Calculated properties

compound, symmetry, case, method, calculated bandgap [eV], experimental value
CoPtPdMn intermetallic, Pmmm, -0.8% [010] uniaxial strain, PBE, 0.00, -
Y₂GeSiO₇, Cm, -1% [001] uniaxial strain, PBE, 4.40, -
CdZnS₂ (cadmium zinc sulfide), P3m1, -3.6% [11̄00] uniaxial strain, HSE06@PBE, 2.34, -
Cd₄SSeTe₂, Pm, under 1.5 GPa, HSE06@PBE, 1.08, -
CsSnI₂Br, Imma, ordered C2/m structure, HSE06@PBE, 0.47, CsSnI2Br (phase not stated): optical gap 1.37 eV (Tauc plot)
La₃ScO₆ (lanthanum scandium oxide), R3, "+1.6% biaxial strain parallel to (0001), zero out-of-plane strain", PBEsol, 3.63, -
SnHfO₄ (tin hafnium oxide), P4̄2₁m, -, WC, 2.27, -
InGa₂AlAs₄ (indium gallium aluminum arsenide), P4̄m2, -3.6% [100] uniaxial strain, HSE06@PBE, 1.02, -
Cd₄HgS₅ (cadmium mercury sulfide), P3m1, "P3m1 site ordering, fraction of unlike pairs = 10%", PBEsol, 0.39, -
Zr3Mo3GaSn, R3, at 6 GPa, r2SCAN+rVV10, 0.00, -
beta-SiC, -, -, rSCAN, 1.74, "band gap 2.36 eV (3C, approximate)"
MoSeTe, P6̄m2, "-4.5% biaxial strain parallel to (0001), zero out-of-plane strain", GW (G0W0@PBE), 0.69, -
In₂B₂N₃As, Pmm2, -, PBE, 0.00, -
ReO3-type WO₃, -, +1.6% [001] uniaxial strain, PBE0@PBE, 2.78, unstrained WO3 (P21/c): band gap 2.6 eV
Al4Se3S, P3m1, -, GW (G0W0@PBE), 2.11, -
SbGaSe₂Te, R3m, -, r2SCAN+rVV10, 0.29, -